Compound	System	Functional	Remark	Result
amorphous InGaZnO_x (In/Ga/Zn molar ratio 1/3/2)	O atom (bonded to 2 Ga and 1 Zn; 3.98 Å from the defect) at an O vacancy holding two H (charge +2; as one H on metal and a hydroxyl; the missing O was bonded to 2 In, 1 Ga and 1 Zn; nearest metals Ga at 1.7 Å, In at 2.2 Å, Zn at 2.6 Å, In at 2.7 Å and Ga at 3.7 Å)	r²SCAN	such values missed their lab check; a learned potential made the glass	oxygen-17 quadrupolar coupling C_Q 4.51 MHz; ηQ 0.44
InGaZnO₄ (amorphous, low density, 4.75 g/cm³)	O atom (bonded to 1 In and 2 Ga; 3.53 Å from the defect) at interstitial H (charge -1; as H on metal; nearest metals Zn at 1.7 Å, In at 1.8 Å, Zn at 2.9 Å, In at 3.2 Å and Ga at 3.3 Å)	r²SCAN	such values missed their lab check; a learned potential made the glass; usually not the lowest form at this charge	oxygen-17 quadrupolar coupling C_Q 5.27 MHz; ηQ 0.37
amorphous In-Ga-Zn oxide (In:Ga:Zn = 3:1:2)	O atom (bonded to 2 In and 1 Ga at 1.83 to 2.22 Å), defect-free, quenched sample 2	LAK on r2SCAN geometries	such values missed their lab check; a learned potential made the glass	oxygen-17 quadrupolar coupling C_Q 4.36 MHz
non-crystalline Ga₂O₃	O atom (neighbours Ga at 1.84 Å (which has 4 O), Ga at 1.89 Å (5 O), Ga at 2.13 Å (5 O); 2.47 Å from the defect) at an O vacancy holding one H (charge -1; as H on metal; the missing O was bonded to 3 Ga; nearest metals Ga at 1.3 Å, Ga at 1.6 Å, Ga at 2.6 Å, Ga at 3.5 Å and Ga at 3.5 Å)	HSE06 on r2SCAN geometries	such values missed their lab check; a learned potential made the glass; metals trap two of the electrons, and in HSE06 such forms are almost never as stable as charge +1	oxygen-17 quadrupolar coupling C_Q -3.10 MHz; ηQ 0.85
amorphous ternary oxide containing indium and zinc in a mole ratio of 1 to 3	O atom (bonded to 1 In and 2 Zn; 2.90 Å from the defect) at an O vacancy holding one H (charge +1; as H on metal; the missing O was bonded to 1 In and 3 Zn; nearest metals Zn at 2.0 Å, Zn at 2.0 Å, In at 2.4 Å, Zn at 2.4 Å and Zn at 3.2 Å)	HSE06 on r2SCAN geometries	such values missed their lab check; a learned potential made the glass	oxygen-17 quadrupolar coupling C_Q 4.11 MHz
amorphous InGaZnO_x (In/Ga/Zn molar ratio 10/1/1)	O atom (bonded to 3 In; 3.66 Å from the defect) at an O vacancy (charge 0; the missing O was bonded to 3 In; nearest metals In at 1.3 Å, In at 1.9 Å, In at 2.5 Å, In at 3.6 Å and In at 3.6 Å)	HSE06 on r2SCAN geometries	such values missed their lab check; a learned potential made the glass; includes a lasting rearrangement of the glass	oxygen-17 quadrupolar coupling C_Q 4.48 MHz
amorphous InGaZnO_x (In/Ga/Zn molar ratio 3/2/1)	O atom (bonded to 2 In, 1 Ga and 1 Zn; 3.96 Å from the defect) at an O vacancy holding one H (charge +1; as H on metal; the missing O was bonded to 2 In and 1 Zn; nearest metals In at 1.9 Å, Zn at 2.3 Å, In at 2.6 Å, Ga at 2.9 Å and Ga at 3.3 Å)	r²SCAN	such values missed their lab check; a learned potential made the glass; includes a lasting rearrangement of the glass	oxygen-17 quadrupolar coupling C_Q 1.03 MHz; ηQ 0.39
amorphous InGaZnO_x (In/Ga/Zn molar ratio 2/3/1)	O atom (bonded to 2 In and 1 Ga; 2.86 Å from the defect) at interstitial H (charge +1; as a hydroxyl; nearest metals Ga at 2.6 Å, In at 2.6 Å, Ga at 2.7 Å, In at 2.8 Å and In at 3.0 Å)	r²SCAN	such values missed their lab check; a learned potential made the glass	oxygen-17 quadrupolar coupling C_Q 4.70 MHz; ηQ 0.69
amorphous ternary oxide containing indium and zinc in a mole ratio of 1 to 2	O atom (bonded to 2 In and 2 Zn at 1.99 to 2.24 Å), quenched sample no. 1, free of defects	LAK on r2SCAN geometries	such values missed their lab check; a learned potential made the glass	oxygen-17 quadrupolar coupling C_Q -2.76 MHz
amorphous ternary oxide containing indium and zinc in a mole ratio of 1 to 1	O atom (bonded to 1 In and 3 Zn; 3.10 Å from the defect) at an O vacancy holding one H (charge +1; as H on metal; the missing O was bonded to 1 In and 3 Zn; nearest metals Zn at 1.9 Å, Zn at 2.0 Å, Zn at 2.2 Å, In at 2.4 Å and Zn at 3.0 Å)	r²SCAN	such values missed their lab check; a learned potential made the glass	oxygen-17 quadrupolar coupling C_Q 2.38 MHz; ηQ 0.02
amorphous InGaZnO_x (In/Ga/Zn molar ratio 2/1/3)	O atom (bonded to 2 In and 2 Zn; 2.66 Å from the defect) at an O vacancy (charge +2; the missing O was bonded to 1 In, 1 Ga and 2 Zn; nearest metals Zn at 2.1 Å, Zn at 2.2 Å, In at 2.4 Å, Ga at 2.5 Å and In at 3.0 Å)	HSE06 on r2SCAN geometries	such values missed their lab check; a learned potential made the glass	oxygen-17 quadrupolar coupling C_Q -2.84 MHz
amorphous ternary oxide containing indium and gallium in a mole ratio of 1 to 1	O atom (bonded to 3 In at 2.06 to 2.12 Å), quenched sample no. 1, free of defects	HSE06 on r2SCAN geometries	such values missed their lab check; a learned potential made the glass	oxygen-17 quadrupolar coupling C_Q 4.85 MHz
amorphous InGaZnO_x (In/Ga/Zn molar ratio 1/2/1)	O atom (bonded to 2 Ga and 2 Zn; to 2 Ga and 1 Zn without the defect; 2.99 Å from the defect) at an O vacancy (charge 0; the missing O was bonded to 3 Ga; nearest metals Ga at 1.6 Å, Ga at 1.8 Å, Ga at 2.4 Å, Zn at 2.7 Å and Ga at 3.5 Å)	r²SCAN	such values missed their lab check; a learned potential made the glass	oxygen-17 quadrupolar coupling C_Q -4.05 MHz; ηQ 0.49
amorphous InGaZnO_x (In/Ga/Zn molar ratio 5/1/3)	O atom (bonded to 3 In and 1 Zn at 2.07 to 2.24 Å), quenched sample no. 3, free of defects	LAK on r2SCAN geometries	such values missed their lab check; a learned potential made the glass	oxygen-17 quadrupolar coupling C_Q -0.78 MHz
amorphous InGaZnO_x (In/Ga/Zn molar ratio 4/2/3)	O atom (bonded to 2 In and 1 Zn; to 3 In and 1 Zn without the defect; 2.57 Å from the defect) at an O vacancy holding one H (charge -1; as H on metal; the missing O was bonded to 1 In, 1 Ga and 2 Zn; nearest metals Ga at 1.7 Å, Zn at 2.1 Å, In at 2.5 Å, Zn at 2.9 Å and Zn at 3.5 Å)	HSE06 on r2SCAN geometries	such values missed their lab check; a learned potential made the glass; it may ionize in a larger cell; metals trap two of the electrons, and in HSE06 such forms are almost never as stable as charge +1	oxygen-17 quadrupolar coupling C_Q 4.63 MHz
amorphous In-Ga-Zn oxide (In:Ga:Zn = 4:1:1)	O atom (bonded to 3 In at 2.02 to 2.20 Å), defect-free, quenched sample 1	r2SCAN with semicore states	such values missed their lab check; a learned potential made the glass	oxygen-17 quadrupolar coupling C_Q 5.52 MHz
amorphous In-Ga-Zn oxide (In:Ga:Zn = 2:1:2)	O atom (bonded to 3 Zn; 3.16 Å from the defect) at an O vacancy (charge +2; the missing O was bonded to 2 In and 2 Zn; nearest metals In at 2.4 Å, Zn at 2.7 Å, In at 2.8 Å, Zn at 3.2 Å and In at 3.6 Å)	HSE06 on r2SCAN geometries	such values missed their lab check; a learned potential made the glass; includes a lasting rearrangement of the glass	oxygen-17 quadrupolar coupling C_Q 5.26 MHz
amorphous In-Zn oxide (In:Zn = 5:1)	O atom (bonded to 4 In; 3.07 Å from the defect) at an O vacancy (charge +2; the missing O was bonded to 2 In and 1 Zn; nearest metals In at 1.9 Å, Zn at 2.0 Å, In at 2.2 Å, In at 3.0 Å and In at 3.2 Å)	r²SCAN	such values missed their lab check; a learned potential made the glass; the structure isn't a minimum in HSE06	oxygen-17 quadrupolar coupling C_Q 3.07 MHz; ηQ 0.49
amorphous ternary oxide containing indium and zinc in a mole ratio of 1 to 5	O atom (bonded to 1 In and 2 Zn; 2.77 Å from the defect) at an O vacancy holding one H (charge -1; as H on metal; the missing O was bonded to 3 In; nearest metals In at 2.1 Å, In at 2.1 Å, In at 2.3 Å, In at 3.5 Å and Zn at 3.5 Å)	r²SCAN	such values missed their lab check; a learned potential made the glass; it may ionize in a larger cell; metals trap two of the electrons, and in HSE06 such forms are almost never as stable as charge +1	oxygen-17 quadrupolar coupling C_Q 4.39 MHz; ηQ 0.50
amorphous In2O3	O atom (bonded to 3 In at 2.05 to 2.08 Å), defect-free, quenched sample 2	HSE06 on r2SCAN geometries	such values missed their lab check; a learned potential made the glass	oxygen-17 quadrupolar coupling C_Q 5.15 MHz
amorphous In-Ga-Zn oxide (In:Ga:Zn = 5:1:6)	O atom (bonded to 1 In and 3 Zn at 1.96 to 2.17 Å), defect-free, quenched sample 2	r²SCAN	such values missed their lab check; a learned potential made the glass	oxygen-17 quadrupolar coupling C_Q -1.20 MHz; ηQ 0.36
amorphous InGaZnO_x (In/Ga/Zn molar ratio 3/1/1)	O atom (bonded to 1 In and 3 Zn; 2.92 Å from the defect) at an O vacancy holding two H (charge 0; as two H on metals; the missing O was bonded to 3 In; nearest metals In at 2.0 Å, In at 2.2 Å, In at 2.5 Å, Zn at 2.6 Å and In at 3.6 Å)	LAK on r2SCAN geometries	such values missed their lab check; a learned potential made the glass	oxygen-17 quadrupolar coupling C_Q 3.63 MHz
amorphous ternary oxide containing gallium and zinc in a mole ratio of 1 to 5	O atom (bonded to 5 Zn; 3.81 Å from the defect) at an O vacancy (charge +2; the missing O was bonded to 1 Ga and 2 Zn; nearest metals Zn at 2.0 Å, Ga at 2.0 Å, Zn at 2.5 Å, Zn at 3.2 Å and Ga at 3.2 Å)	HSE06 on r2SCAN geometries	such values missed their lab check; a learned potential made the glass	oxygen-17 quadrupolar coupling C_Q -1.05 MHz
amorphous InGaZnO_x (In/Ga/Zn molar ratio 1/1/2)	O atom (bonded to 1 In, 1 Ga and 1 Zn at 1.82 to 2.17 Å), quenched sample no. 1, free of defects	LAK on r2SCAN geometries	such values missed their lab check; a learned potential made the glass	oxygen-17 quadrupolar coupling C_Q 5.00 MHz